B2GP-PLYP-D3(BJ)//ωB97X-D3(BJ) predicts that the splitting of a free ZnCl(NH$_{2}$) molecule into neutral Zn(NH$_{2}$) and Cl fragments (remark: not checked against measurements) has a bond dissociation energy at 0 K of 4.53 eV. r2SCAN-D4//ωB97X-D3(BJ) predicts that the loss of OH from PdO(OH) to give PdO in the gas phase (remark: not checked against measurements) has a bond dissociation energy at 0 K of 3.14 eV. r2SCAN-D4//ωB97X-D3(BJ) gives the splitting of a free IrO$_{2}$H molecule into neutral Ir(O)H and O fragments (remark: not checked against measurements) a bond dissociation energy at 0 K of 6.13 eV. B2GP-PLYP-D3(BJ)//ωB97X-D3(BJ) gives the gas-phase dissociation AlMe2(AsH3) → AlMe2 + AsH3 (remark: not checked against measurements) a bond dissociation energy at 0 K of 0.31 eV. r2SCAN-D4//ωB97X-D3(BJ) gives the gas-phase dissociation AlHMe2 → AlHMe + CH3 (remark: not checked against measurements) a bond dissociation energy at 0 K of 3.25 eV. CCSD(T)//ωB97X-D3(BJ) gives the loss of CO from Rh(CO)(N$_{2}$) to give Rh(N$_{2}$) in the gas phase (remark: not checked against measurements; some of this molecule's thresholds have a large triples correction) a bond dissociation energy at 0 K of 2.15 eV. PBE0-D3(BJ)//ωB97X-D3(BJ) gives the gas-phase dissociation SnMe2Br → SnMeBr + CH3 (remark: not checked against measurements) a bond dissociation energy at 0 K of 1.40 eV. B2GP-PLYP-D3(BJ)//ωB97X-D3(BJ) gives the gas-phase dissociation TaO2H → TaO2 + H (remark: not checked against measurements) a bond dissociation energy at 0 K of 2.93 eV. B2GP-PLYP-D3(BJ)//ωB97X-D3(BJ) gives the gas-phase dissociation CrO2I2 → CrOI2 + O (remark: not checked against measurements; the double hybrid and the other functionals disagree; spin-contaminated) a bond dissociation energy at 0 K of 6.18 eV. ωB97M-V//ωB97X-D3(BJ) gives the gas-phase dissociation Ga(vinyl) → Ga + C2H3 (remark: not checked against measurements) a bond dissociation energy at 0 K of 3.03 eV. B2GP-PLYP-D3(BJ)//ωB97X-D3(BJ) gives the gas-phase dissociation GeF4(NHMe2) → GeF3(NHMe2) + F (remark: not checked against measurements) a bond dissociation energy at 0 K of 5.34 eV. B2GP-PLYP-D3(BJ)//ωB97X-D3(BJ) gives the gas-phase dissociation InF2(NH2) → InF(NH2) + F (remark: not checked against measurements) a bond dissociation energy at 0 K of 4.57 eV. r2SCAN-D4//ωB97X-D3(BJ) gives the gas-phase atomization of AsF to As + F (remark: not checked against measurements) a bond dissociation energy at 0 K of 4.29 eV. ωB97M-V//ωB97X-D3(BJ) predicts that the splitting of a free SiH$_{3}$Cl molecule into neutral SiH$_{3}$ and Cl fragments (remark: not checked against measurements) has a bond dissociation energy at 0 K of 4.70 eV. ωB97M-V//ωB97X-D3(BJ) gives the gas-phase dissociation SiEt(NMe2)3 → SiEt(NMe2)2 + NMe2 (remark: not checked against measurements) a bond dissociation energy at 0 K of 4.24 eV. PBE0-D3(BJ)//ωB97X-D3(BJ) predicts that the gas-phase dissociation GaMe(nPr) → GaMe + nPr (remark: not checked against measurements) has a bond dissociation energy at 0 K of 1.25 eV. ωB97M-V//ωB97X-D3(BJ) gives the gas-phase dissociation InH(OtBu) → In(OtBu) + H (remark: not checked against measurements) a bond dissociation energy at 0 K of 0.92 eV. ωB97M-V//ωB97X-D3(BJ) predicts that the gas-phase dissociation AsCl2(NEtMe) → AsCl(NEtMe) + Cl (remark: not checked against measurements) has a bond dissociation energy at 0 K of 3.34 eV. r2SCAN-D4//ωB97X-D3(BJ) gives the splitting of a free SiBrI$_{2}$ molecule into neutral SiI$_{2}$ and Br fragments (remark: not checked against measurements) a bond dissociation energy at 0 K of 2.55 eV. ωB97M-V//ωB97X-D3(BJ) predicts that the splitting of a free SbO(OH) molecule into neutral Sb(OH) and O fragments (remark: not checked against measurements) has a bond dissociation energy at 0 K of 4.70 eV. ωB97M-V//ωB97X-D3(BJ) gives the splitting of a free WH$_{2}$F$_{4}$ molecule into neutral WH$_{2}$F$_{3}$ and F fragments (remark: not checked against measurements) a bond dissociation energy at 0 K of 4.78 eV. PBE0-D3(BJ)//ωB97X-D3(BJ) gives the gas-phase dissociation GeBr2I → GeBr2 + I (remark: not checked against measurements) a bond dissociation energy at 0 K of 1.04 eV. ωB97M-V//ωB97X-D3(BJ) predicts that the gas-phase dissociation HfHF3 → HfHF2 + F (remark: not checked against measurements) has a bond dissociation energy at 0 K of 7.13 eV. B2GP-PLYP-D3(BJ)//ωB97X-D3(BJ) gives the gas-phase dissociation Rh(thd)(CO) → Rh(CO) + thd (thd: 2,2,6,6-tetramethyl-3,5-heptanedionato) (remark: not checked against measurements) a bond dissociation energy at 0 K of 3.61 eV.